Simulation summary

* CoRuSi$_2$ (P4mm): PET-OMat-S (machine-learned potential) (remark: without LO-TO splitting) highest-frequency Γ mode without LO–TO splitting 409 cm^-1
* A15 V$_3$Si (Pm$\bar{3}$n), +0.5% biaxial strain parallel to (111): r2SCAN lattice parameter a 4.684 Å, D$_{calc}$ 5.845 g/cm^3, average nearest-neighbor distance ⟨d$_{NN}$⟩ 2.411 Å, shortest bond length from Si to its first coordination sphere 2.618 Å, d$_{max}$ from Si to its first coordination shell 2.619 Å, strain component in the direction normal to (111) -0.562 %; vs measured: unstrained V3Si (Pm-3n): a = 4.712 Å, density 5.67 g/cm³ (X-ray)